crystal, space group, system, theory, remark, result
ferroelectric orthorhombic HfO2, -, W_Hf center, HSE, some electrons of W_Hf(-4) may be the host's own, metastable transition level ε(-4/-5) measured from the VBM 5.84 eV; metastable transition level ε(-4/-5) measured down from the CBM 0.24 eV
monoclinic ZrO2, P21/c, nearest-neighbor C_O–Ti_Zr pair, HSE, the host may rearrange around C_O–Ti_Zr(+6); C_O–Ti_Zr(+6) may not be converged, metastable transition level ε(+6/+5) measured from the VBM 2.77 eV; metastable transition level ε(+6/+5) measured down from the CBM 2.43 eV